Simulation summary

Compound & Space group & Case & Method & Remark & Result \\
\hline
(010)-oriented orthorhombic Sc$_{3}$Rh surface & Pnma & 12.6 Å thick layer & HSE06 & - & N(E) within ~0.2 eV of E$_{F}$ 0.797 states/eV per atom \\
(100)-oriented monoclinic PdAu$_{2}$Sn$_{6}$ surface & C2/m & 10.1 Å thick layer & HSE06 & - & E$_{vac}$ − E$_{F}$ 4.4 eV \\
monoclinic Pd$_{3}$CuAgSb & Pm & - & HSE06 & - & computed band gap 0.0 eV \\
(11-20)-oriented rhombohedral YCo$_{2}$Zn surface & R3m & 6.0 Å thick layer & HSE06 & doubtful & E$_{vac}$ − E$_{F}$ 3.7 eV \\
cubic TaIrGe & F-43m & Ru-for-Ir substitution (Ru$_{\mathrm{Ir}}$), substituted fraction x = 1/8 & PET-OMat-S (machine-learned potential) & - & ΔE$_{sub}$ 1.0 eV \\
tetragonal Y$_{2}$Cu$_{3}$InGa$_{4}$ & P-4m2 & neutral antisite In on the Y sublattice (In$_{\mathrm{Y}}$), 30 atoms per supercell & PBEsol & - & N(E) within ~0.4 eV of E$_{F}$ 0.371 states/eV per atom \\
PbZnTe$_{2}$ & - & neutral Pb vacancy defect (v$_{\mathrm{Pb}}$) in a sheet, 36 atoms per supercell, pure elements as reference & optPBE-vdW & doubtful: it includes the strain energy of another functional's geometry & ΔE$_{f}$ 2.2 eV \\
Zr4RhGa & I422 & (100) surface, 13.3 Å film & r2SCAN+D3(BJ)+SOC & - & computed band gap 0.0 eV \\
(101)-oriented tetragonal CaRuP surface & P4/nmm & 10.4 Å thick layer & HSE12 & - & N(E) within ~0.2 eV of E$_{F}$ 0.498 states/eV per atom \\
(100)-oriented monoclinic Ba$_{2}$CoB$_{2}$O$_{6}$ surface & C2/m & 4.2 Å thick layer & r2SCAN+rVV10 & not the ground state & computed band gap 1.6 eV \\
(100)-oriented tetragonal BaHgAsF surface & P4/nmm & 6.7 Å thick layer & HSE06 & - & computed band gap 0.7 eV \\
AgTl2I3 & R-3 & Te substituting for I (1-fold site), 1 in 18 & HSEsol & - & computed widest DOS gap near the Fermi level E$_{F}$ 2.161 eV; computed gap between the highest occupied and lowest unoccupied levels 0.000 eV; total spin moment m$_{s}$ of the cell 1 μ_B; maximum atom-resolved spin moment 0.395 μ_B \\